## SnSiC₂ in P3m1, under uniaxial strain of -1.5% in the [1-100] direction
PBEsol results
mean transverse strain: 0.292 %

## Ni₉PtFeMn in Amm2, under uniaxial strain of +3% in the [100] direction
PBEsol results
remark: doubtful
mean transverse strain: -1.044 %

## Sc₂O₂Te in I4/mmm, under uniaxial strain of +1% in the [001] direction
PBE results
mean transverse strain: -0.136 %

## V₃S₄Se₂ in P-3m1, under uniaxial strain of +1% in the [11-20] direction
PBE+D3(BJ) results
mean transverse strain: -0.197 %

## AlGa₃In₃Sb₇ in R3m, under uniaxial strain of -2% in the [0001] direction
PBE results
mean transverse strain: 0.453 %

## ZnMn₂CdTe₄ in R3m, under uniaxial strain of -0.8% in the [11-20] direction
PBE results
mean transverse strain: 0.266 %

## Co₄RuSi₁₀ in R-3m, under uniaxial strain of -3% in the [0001] direction
PBE results
mean transverse strain: 1.093 %

## LaBiAl2O6 in I-42m, -0.5% uniaxial strain along [001]
r2SCAN results
mean transverse strain: 0.159 %

## AlInNSb in P3m1, under uniaxial strain of +1% in the [0001] direction
PBE results
mean transverse strain: -0.275 %

## ZnSiO₃ in R32, under uniaxial strain of +2.4% in the [0001] direction
PBE results
mean transverse strain: -0.427 %

## ZnO, under uniaxial strain of +2% in the [0001] direction
PBE results
mean transverse strain: -0.608 %

## 4H-SiC in P6₃mc, under uniaxial strain of -2% in the [0001] direction
PBEsol results
mean transverse strain: 0.203 %

## scheelite WSrO₄, under uniaxial strain of +1.2% in the [001] direction
PBEsol results
mean transverse strain: -0.275 %

## In₃NiPd in P3m1, under uniaxial strain of -0.75% in the [11-20] direction
PBEsol results
mean transverse strain: 0.243 %

## AlN, under uniaxial strain of +0.5% in the [0001] direction
PBEsol results
mean transverse strain: -0.101 %

## Cr₃TaSi₄ in R3, under uniaxial strain of +1% in the [0001] direction
PBEsol results
mean transverse strain: -0.280 %

## CoZnTe2 in P-3m1, -0.75% uniaxial strain along [11-20]
PBEsol results
mean transverse strain: 0.280 %

## Cs2PdI2F4 in C2/m, +0.5% uniaxial strain along [010]
PBE results
remark: doubtful: the cell may not be fully relaxed
mean transverse strain: -0.148 %

## Al₂GaPAs₂ in P3m1, under uniaxial strain of +0.5% in the [0001] direction
PBEsol results
mean transverse strain: -0.099 %

## LN-type SnZnO₃, under uniaxial strain of -2% in the [11-20] direction
PBEsol results
mean transverse strain: 0.699 %

## MgCdSnGeO6 in R3, -1% uniaxial strain along [1-100]
PBEsol results
mean transverse strain: 0.318 %

## Al₄CuAu in I422, under uniaxial strain of +2% in the [001] direction
PBEsol results
mean transverse strain: -0.475 %

## AlGaN₂ in P3m1, under uniaxial strain of +2% in the [0001] direction
PBEsol results
mean transverse strain: -0.366 %

## VTi₃O₆ in R3, under uniaxial strain of +0.75% in the [11-20] direction
PBEsol results
mean transverse strain: -0.262 %